We ran HSE06 on r2SCAN geometries on an O atom (bonded to 4 In at 2.10 to 2.35 Å) in amorphous In-Zn oxide (In:Zn = 2:1) (defect-free, quenched sample 6) (remark: such values missed their lab check; a learned potential made the glass) and found that its ¹⁷O quadrupole coupling constant (C_Q) is 3.42 MHz.
When an O atom (bonded to 2 Ga and 1 Zn; 2.75 Å from the defect) at an O vacancy holding one H (charge -1; as H on metal; the missing O was bonded to 1 Ga and 3 Zn; nearest metals Zn at 1.5 Å, Ga at 1.7 Å, Zn at 2.0 Å, Zn at 2.3 Å and Ga at 3.4 Å) in amorphous In-Ga-Zn oxide (In:Ga:Zn = 1:3:6) is calculated with HSE06 on r2SCAN geometries (remark: such values missed their lab check; a learned potential made the glass; metals trap two of the electrons, and in HSE06 such forms are almost never as stable as charge +1), the ¹⁷O quadrupole coupling constant (C_Q) is 5.99 MHz.
When an ordered monolayer of the carboxylic acid C7HF5O2 (R-COOH → RCOO* + ½ H2, R = pentafluorophenyl) on (0001) face of bare cobalt is calculated with BEEF-vdW on rev-vdW-DF2 geometries (remark: this kind of calculation missed its lab check), the optimal packing density among 2.72, 3.17 and 3.81 (lowest energy per molecule) is 3.81 molecules/nm².
When N_O near the a-HfO2/a-InGaZn4O7 interface (5.5 Å into the amorphous HfO2 from interface 2, at a site bonded to 4 Hf) is calculated with HSE06 (remark: one site in one model), the net spin magnetic moment in charge state -1 is 0.00 μ_B, the shortest interatomic distance from the N atom to a bonded neighbour, Hf, charge state -1 is 2.031 angstrom and the intrinsic atomic orbital (IAO) partial charge of N in charge state -1 is -0.89 e.
When RuOF4* → RuOF3* + F* on Ru(0001) already carrying 4.9 × 10¹⁴ C2H5/cm² (1.02 nm² cell) is calculated with harmonic transition-state theory on rev-vdW-DF2 (remark: this method missed its lab check on clean surfaces' barriers; the layer has a lower arrangement that the search missed; the layer rearranges into a higher form than its reference, and a lower one may exist; the search may have missed a lower arrangement of the layer; the barrier may be far too high, as the top wasn't joined to the reactant; no saddle, as the path falls straight to the products; may be too fast, as any rise to the separated fragments isn't counted), the 200 °C forward rate constant, log10(k/s⁻¹) is 9.2, the 300 °C forward rate constant, log10(k/s⁻¹) is 9.8 and the 400 °C forward rate constant, log10(k/s⁻¹) is 10.3.
We ran LAK on r2SCAN geometries on an O atom (bonded to 2 In, 1 Ga and 1 Zn; 3.38 Å from the defect) at an O vacancy with one H 2.6 Å away (charge -1; as H on metal; the missing O was bonded to 1 In, 1 Ga and 2 Zn; the metals nearest to the vacant site are Ga at 1.6 Å, In at 1.7 Å, Zn at 2.2 Å, Zn at 2.3 Å and Zn at 3.6 Å) in amorphous In-Ga-Zn oxide (In:Ga:Zn = 2:1:1) (remark: such values missed their lab check; a learned potential made the glass; metals trap two of the electrons, and in HSE06 such forms are almost never as stable as charge +1) and found that its ¹⁷O quadrupole coupling constant (C_Q) is -1.36 MHz.
When Bi diffusion via vacancies in IrO2 (P42/mnm, tetragonal) (on Ir's site, paired with a vacancy of Ir) is calculated with RPBE on r2SCAN geometries (remark: the same calculation in r2SCAN missed its lab check), the diffusion activation energy at constant vacancy concentration is 3.69 eV.
We ran r2SCAN+rVV10 on the reaction Si-Si + H2 → Si-H + H-Si of one molecule with one Si-Si bond in amorphous SiOₓ with x = 1.5 (modelled as Si44O66) (at one 2.41 Å bond picked as typical, with the attacked Si bonded to 4 Si, and the leaving Si to 2 O and 2 Si at angles of 102°, 110° and 118° to the bond, at the transition state) (remark: the glass is a bond-switching model; other bonds change too) and found that its magnitude of the imaginary frequency with all other glass atoms fixed is 740 cm-1, its distance between the attacked and leaving Si atoms is 2.86 angstrom, its distance of the molecule's attacking hydrogen atom from the attacked silicon atom is 1.72 angstrom, its distance d(H–H) between the molecule's attacking atom and the atom being transferred is 1.20 angstrom and its interatomic distance between the departing Si and the migrating H is 1.64 angstrom.
We ran HSE06 on r2SCAN geometries on an O atom (bonded to 3 In; 3.15 Å from the defect) at an O vacancy (charge +2; the missing O was bonded to 3 In; nearest metals In at 2.2 Å, In at 2.3 Å, In at 2.5 Å, In at 3.4 Å and In at 3.4 Å) in amorphous oxide of In and Ga in the atomic ratio 2:1 (remark: such values missed their lab check; a learned potential made the glass) and found that its ¹⁷O quadrupole coupling constant (C_Q) is -3.46 MHz.
We ran r2SCAN + T-matrix and Boltzmann transport on a substitutional Li impurity at the In site in bixbyite In2O3 (C2-symmetric In site, charge +1, 1 unpaired electron, no free-carrier scattering, 1e20 defects/cm³) (remark: this method missed its lab check on dopants that give free carriers; the defect's scattering is probably a little low; leaves out scattering by the defect's spin or reorientation; rough, as an atom is too loosely held to be harmonic) and found that its relative lowering of the 300 K lattice thermal conductivity is 28 % and its defect-induced thermal resistivity at 300 K is 29 m K/kW.
We ran HSE06 at r2SCAN's lattice on the complex formed by a substitutional C impurity at the O site and a substitutional La impurity at the Hf site in ferroelectric orthorhombic HfO2 (charge +1, at a 4-fold site of O, C1 symmetry, local vibrational mode: the only one) (remark: its lab check passed, but had no case like this) and found that its harm. freq. is 915 cm-1.
We ran BEEF-vdW on rescaled rev-vdW-DF2 geometries on Ru substituted for one Ti atom 2.2 Å below the TiN(100) surface (remark: the same calculation in rev-vdW-DF2 missed its lab check on pure metals) and found that its E_f(Ru_Ti) with respect to solid Ru and Ti is 4.62 eV and its segregation energy relative to the equivalent site 4.2 Å below the surface (negative if this site is favored) is -0.49 eV.
We ran PBEsol on r2SCAN geometries on migration of the Rh interstitial in Ta4N5 (I4/m, tetragonal) (remark: not checked against measurements) and found that its diffusion barrier along [001] is 4.67 eV, its upper-bound activation energy for migration in three dimensions is 4.69 eV and its solution energy at the highest saddle point, relative to bulk Rh is 7.61 eV.
When Int-1 in the hydrolytic cleavage of the Si-N bond of the silicon nitride model Si(OH)3-NHSi(NH2)3 by water in solution (3 further explicit waters, in pure water, associative path; at this point: adduct) is calculated with B3LYP-D4/C-PCM, the Si–N distance to the leaving group is 1.754 angstrom.
We ran r2SCAN-D4//ωB97X-D3(BJ) on the product complex for the gas-phase protonolysis reaction Hf(CH3O)4 + HI → Hf(CH3O)3I + CH3OH (singlet) (remark: not checked against measurements) and found that its enthalpy change from the free reactants at 298 K is -88.4 kJ mol⁻¹.
We ran transition-state theory with Eckart tunneling on r2SCAN-D4//ωB97X-D3(BJ) on the gas-phase formation of Al(C2H5)2Cl and Zn(C2H5)(CH3) from Al(C2H5)(CH3)Cl and Zn(C2H5)2 via ligand exchange (remark: not checked against measurements; overstated, as the saddle lies below the reactants) and found that its log10(k∞/cm³ molecule⁻¹ s⁻¹) at 100 °C is -9.9, its log10(k∞/cm³ molecule⁻¹ s⁻¹) at 200 °C is -10.2, its log10(k∞/cm³ molecule⁻¹ s⁻¹) at 300 °C is -11.0 and its log10(k∞/cm³ molecule⁻¹ s⁻¹) at 400 °C is -11.7.
When CH3NCCH2 on η2-CuAl(001) with mixed Al/Cu termination (cell axes ordered b < c < a) is calculated with rev-vdW-DF2 (remark: this method missed its lab check), the ΔE_ads (negative for stable adsorption) is -2.78 eV and the formation energy relative to CH4(g), NH3(g) and H2(g) is 2.32 eV.
We ran binary-encounter-Bethe (BEB) theory on G0W0 levels//ωB97X-D3(BJ) on gaseous AlFCl2 (name: dichlorofluoroaluminium) (remark: not checked against measurements) and found that its electron kinetic energy at the ionisation cross-section peak (E_peak) is 76 eV.
When Os on Al's site in wurtzite AlN (P63mc) (net spin 3 μB at charge -2 and 2 μB at charge -3) is calculated with r2SCAN (remark: this method missed its lab check), the triple acceptor level (2-/3-) above Ev is 4.59 eV and the triple acceptor level (2-/3-) below Ec is 0.31 eV.
When the complex formed by a substitutional B impurity at the Ga site and a substitutional O impurity at the As site in zincblende GaAs (charge +1, Cs symmetry, local vibrational mode: the highest of 4, mainly a stretch of O-B) is calculated with r2SCAN (remark: the structure may be metastable in r2SCAN), the isotopic shift in harmonic frequency when the defect's ¹⁶O is replaced by ¹⁸O is -28.4 cm-1 and the Δω_harm (¹¹B→¹⁰B at defect B) is 38.5 cm-1.
We ran transition-state theory on r2SCAN+rVV10 with RPBE's prefactor on an isolated Co adatom at a close-packed step edge of Ni(100) (remark: this method missed its lab check on barriers) and found that its step-edge diffusion hop rate per path along the lower side of the step at 25 °C is 23000 s⁻¹, its step-edge diffusion hop rate per path along the lower side of the step at 100 °C is 1.1e+06 s⁻¹, its step-edge diffusion hop rate per path along the lower side of the step at 250 °C is 8.8e+07 s⁻¹ and its step-edge diffusion hop rate per path along the lower side of the step at 400 °C is 1e+09 s⁻¹.
When an ordered monolayer of the alkene C9H10 (Ge-H* + R-CH=CH2 → Ge-CH2CH2R*, R = benzyl) on 2×1 reconstruction of Ge(100) with one H at each end of every dimer (3.13 molecules per nm², 2 per cell) is calculated with BEEF-vdW on rev-vdW-DF2 geometries (remark: not checked against measurements), the reaction energy per molecule relative to the uncoated surface and gas-phase molecules (negative = favorable) is -1.37 eV.
We ran r2SCAN ΔSCF on r2SCAN+rVV10 geometries on a C atom (in a molecule with no bond to the surface; bonded to 3 H and N; one of 4 alike) of intact adsorbed Zr(NEtMe)4 on α-cristobalite SiO2(101) surface with 4.9 single silanol groups per nm² (coverage 0.61 per nm²) (remark: not checked against measurements; at best metastable, as a reacted form is lower) and found that its C 1s core-level shift (CLS) vs. gas-phase Zr(NEtMe)4 C bonded to 3 H and N, mean of 4 alike atoms is 0.10 eV, its initial-state part of the C 1s shift (relative to C bonded to 3 H and N in gaseous Zr(NEtMe)4, a mean over 4 such atoms) is 0.44 eV and its final-state (screening) part of the C 1s shift (relative to C bonded to 3 H and N in gaseous Zr(NEtMe)4, a mean over 4 such atoms) is -0.34 eV.
We ran r2SCAN+rVV10 on the (-201) surface of θ (C2/m) Al2O3 (with water at a chemical potential of -1.0 eV from a free molecule's energy at 0 K, lowest termination found) (remark: not checked against measurements) and found that its adsorbed water coverage is 9.7 H2O per nm².
When the Ti(OH)3-NHTi(OH)3 + H2PO4⁻ reaction in water (Ti–N cleavage, cluster model of an oxidized Ti nitride surface) (3 further explicit waters, etchant at 1 mol/L, a path on which the metal first binds the new group) is calculated with ωB97M-V/C-PCM//B3LYP-D4 (remark: this method missed its lab check; includes the metal's uptake of water; the metal may hold too few waters; forms with a further bridge, which can be much lower, were left out), the ΔG of the product complex vs. separated reactants (25 °C) is -120.6 kJ mol⁻¹.
When the band of the bend of OH bonded to two Zn (the lower in wavenumber of 2 such; one mode per cell) at the reacting site after the step O-HfCl3* + H2O → O-HfCl2(OH)* + HCl (earlier: HfCl4 binds at O-H and loses Cl as HCl) on a-InGaZnO4 (6.9 OH/nm²) (1.2 nm² cell) is calculated with PBEsol (remark: such values missed their lab check in r2SCAN+rVV10; one small patch, and a learned potential made the glass; other bonds also changed, which the equation doesn't show; the product may have lower forms; less sure, as it couples to atoms that were held), the harm. freq. is 803 cm-1.
When PtF6 adsorbed on Si-terminated PtSi(011) (axes b < a < c) precovered with 5.7 Cl per nm² (1.58 nm² cell) is calculated with r2SCAN+rVV10//rev-vdW-DF2 (remark: the same calculation in rev-vdW-DF2 missed its lab check on clean surfaces; the surface itself rearranges; the layer rearranges into a higher form than its reference, and a lower one may exist; an adsorbed state may be short-lived; it may split as it lands), the weakening of adsorption relative to the clean surface (positive if weaker) is 2.32 eV.
We ran r2SCAN on a dangling bond on an As atom bonded to one Al, one Ga and one In, near the interface of Al2O3 with As-terminated In0.5Ga0.5As(001) (1.1 Å into the In0.5Ga0.5As from interface 1, the upper As-terminated (001) face of In0.5Ga0.5As against Al2O3, total charge 0, reaction: among the atoms of As• + NH3, a step that breaks As-As and N-H and forms As-H and As-N) (remark: one path at one site in one model; a more direct path may be much lower; only H's modes are counted, with one too many at the saddle; not checked against measurements) and found that its zero-point vibrational energy (ZPVE) correction to the forward barrier height, with H is -0.144 eV, its ZPE correction to the forward barrier (D) is -0.102 eV, its ΔE_ZPE,rev (H) is -0.028 eV, its zero-point contribution to the barrier of the back reaction with deuterium is -0.020 eV, its ZPE(final state) − ZPE(initial state), H isotope is -0.116 eV and its ZPE correction to the reaction energy (D) is -0.082 eV.
When the reaction Zn(C2H5)2(g) + NH2* → NH(ZnC2H5)* + C2H6(g) (exchange with a surface group; the two bonds swap partners) at a surface Ga atom on otherwise H-terminated GaN(0001) (H on three top atoms in four, a neighbouring Ga bears H, 1.05 nm² cell) is calculated with RPBE//r2SCAN+rVV10 (remark: not checked against measurements; the surface rearranged as it relaxed), the adsorption energy before reaction (negative if bound) is 0.56 eV, the reaction energy after desorption of the gaseous product, relative to the separated reactants is -0.36 eV, the reaction energy from separated reactants to adsorbed products, before desorption is 0.00 eV and the energy required to desorb the gaseous product is -0.36 eV.
We ran optB86b-vdW on r2SCAN geometries on a substitutional Pt impurity at the Ru site in RuSi (Pm-3m, cubic) (rich limits set by the pure elements or spontaneous vacancies, ignoring other compounds) (remark: not checked against measurements; may not be converged with the cell's size) and found that its Pt impurity formation energy in the Ru-rich limit, referenced to bulk Pt is 0.66 eV and its Pt impurity formation energy in the Si-rich limit, referenced to bulk Pt is 0.06 eV.
When interstitial Mn in zinc-blende CdS (F-43m) is calculated with r2SCAN, the QTAIM charge of the Mn atom with the defect in the +2 charge state is 1.17 e.
When the reaction Rh(EtCp)(chd)* + O* → Rh(cyclo[C(CHCH3)CHCHCHCH])(chd)* + OH* on Rh(111) precovered with 7.6 O per nm² (1.57 nm² cell, chd: 1,3-cyclohexadiene) is calculated with rev-vdW-DF2 (remark: the layer has a lower arrangement that the search missed; the layer rearranges into a lower form than its reference; the search may have missed a lower arrangement of the layer), the C-H bond length in the transition state (breaking bond) is 1.40 angstrom, the r(H···O) of the newly forming bond in the transition structure is 1.21 angstrom, the modulus of the imaginary harmonic frequency of the transition structure on a rigid slab is 1287 cm-1, the q_ads(TS), net Bader charge is 0.11 e and the ΔE_ZPE‡ for the forward reaction is -0.19 eV.